Calculated properties

compound; space group; system; theory; result
B₂CeRu₃; P6/mmm; 99Ru nuclear gamma resonance (NGR) spectrum; DFT (r2SCAN); "Ru Mössbauer isomer shift with respect to ruthenium metal -0.16 mm/s; eQV_zz(Ru) 0.57 mm/s; EFG V_zz (Ru) 7.34 ×10²¹ V/m²; Ru quadrupolar asymmetry parameter η_Q 0.99"
Ca4Ru; Ibam; 99Ru Mössbauer spectrum; r²SCAN+rVV10; "Ru Mössbauer isomer shift with respect to ruthenium metal -0.08 mm/s; eQV_zz(Ru) -0.87 mm/s; EFG V_zz (Ru) -11.2 ×10²¹ V/m²; Ru quadrupolar asymmetry parameter η_Q 0.01"
Cl₄H₁₈N₆O₈RbRu; R3̄; 99Ru nuclear gamma resonance (NGR) spectrum; r²SCAN+rVV10; "Ru Mössbauer isomer shift with respect to ruthenium metal -0.39 mm/s; eQV_zz(Ru) 1.78 mm/s; EFG V_zz (Ru) 22.9 ×10²¹ V/m²; Ru quadrupolar asymmetry parameter η_Q 0.00"
PdRuSnZn; Pmmm; 99Ru nuclear gamma resonance (NGR) spectrum; DFT (r2SCAN); "Ru Mössbauer isomer shift with respect to ruthenium metal -0.77 mm/s; eQV_zz(Ru) -0.20 mm/s; EFG V_zz (Ru) -2.63 ×10²¹ V/m²; Ru quadrupolar asymmetry parameter η_Q 0.60"
TbRu2Si2; I4/mmm; 99Ru Mössbauer spectrum; DFT (r2SCAN); "Ru Mössbauer isomer shift with respect to ruthenium metal -0.29 mm/s; eQV_zz(Ru) 0.47 mm/s; EFG V_zz (Ru) 6.10 ×10²¹ V/m²; Ru quadrupolar asymmetry parameter η_Q 0.00"
La2Ru2Al; Immm; 99Ru Mössbauer spectrum; DFT (r2SCAN); "Ru Mössbauer isomer shift with respect to ruthenium metal -0.04 mm/s; eQV_zz(Ru) -1.00 mm/s; EFG V_zz (Ru) -12.9 ×10²¹ V/m²; Ru quadrupolar asymmetry parameter η_Q 0.55"
La₄Ru; I4₁/amd; 99Ru nuclear gamma resonance (NGR) spectrum; DFT (r2SCAN); "Ru Mössbauer isomer shift with respect to ruthenium metal 0.22 mm/s; eQV_zz(Ru) -1.65 mm/s; EFG V_zz (Ru) -21.3 ×10²¹ V/m²; Ru quadrupolar asymmetry parameter η_Q 0.00"
NiRuTa₆; Pm3̄; 99Ru nuclear gamma resonance (NGR) spectrum; DFT (r2SCAN); "Ru Mössbauer isomer shift with respect to ruthenium metal 0.14 mm/s; eQV_zz(Ru) 0.00 mm/s"
HoP₂Ru₂; I4/mmm; 99Ru nuclear gamma resonance (NGR) spectrum; DFT (r2SCAN); "Ru Mössbauer isomer shift with respect to ruthenium metal -0.44 mm/s; eQV_zz(Ru) 0.02 mm/s; EFG V_zz (Ru) 0.22 ×10²¹ V/m²; Ru quadrupolar asymmetry parameter η_Q 0.00"
O₈RuS₂Tl; R3̄; 99Ru nuclear gamma resonance (NGR) spectrum; DFT (r2SCAN); "Ru Mössbauer isomer shift with respect to ruthenium metal -0.73 mm/s; eQV_zz(Ru) 1.39 mm/s; EFG V_zz (Ru) 17.9 ×10²¹ V/m²; Ru quadrupolar asymmetry parameter η_Q 0.00"
Sr6ScRu2O12; C2/m; 99Ru Mössbauer spectrum; DFT (r2SCAN); "Ru Mössbauer isomer shift with respect to ruthenium metal -0.08 mm/s; eQV_zz(Ru) 0.34 mm/s; EFG V_zz (Ru) 4.41 ×10²¹ V/m²; Ru quadrupolar asymmetry parameter η_Q 0.81"
Ga₃IrRu₂; P4/mmm; 99Ru nuclear gamma resonance (NGR) spectrum; DFT (r2SCAN); "Ru Mössbauer isomer shift with respect to ruthenium metal -0.60 mm/s; eQV_zz(Ru) 0.07 mm/s; EFG V_zz (Ru) 0.87 ×10²¹ V/m²; Ru quadrupolar asymmetry parameter η_Q 0.00"
CoRuScSi; F4̄3m; 99Ru nuclear gamma resonance (NGR) spectrum; DFT (r2SCAN); "Ru Mössbauer isomer shift with respect to ruthenium metal -0.39 mm/s; eQV_zz(Ru) 0.00 mm/s"
Hf₂PdRuSb₂; I4̄2d; 99Ru nuclear gamma resonance (NGR) spectrum; DFT (r2SCAN); "Ru Mössbauer isomer shift with respect to ruthenium metal -0.32 mm/s; eQV_zz(Ru) 0.03 mm/s; EFG V_zz (Ru) 0.43 ×10²¹ V/m²; Ru quadrupolar asymmetry parameter η_Q 0.00"
RuRh5Al6; Immm; 99Ru Mössbauer spectrum; DFT (r2SCAN); "Ru Mössbauer isomer shift with respect to ruthenium metal -0.47 mm/s; eQV_zz(Ru) -0.12 mm/s; EFG V_zz (Ru) -1.49 ×10²¹ V/m²; Ru quadrupolar asymmetry parameter η_Q 0.46"
NiRuGe2; Pmc21; 99Ru Mössbauer spectrum; DFT (r2SCAN); "Ru Mössbauer isomer shift with respect to ruthenium metal -0.53 mm/s; eQV_zz(Ru) 0.55 mm/s; EFG V_zz (Ru) 7.08 ×10²¹ V/m²; Ru quadrupolar asymmetry parameter η_Q 0.37"